First-principles data

[GFN1-xTB (tight binding)] Si5Ge3C2 (space group Cm), at 3 GPa: density of states within about 0.2 eV of the Fermi energy = 0.073 states/eV per atom